formula	space group	theory	volume [Å³ per atom]
LiCu2Se2	P-4m2	r2SCAN meta-GGA	19.2
Li2Pd3Au7	Fmmm	r2SCAN+rVV10	15.9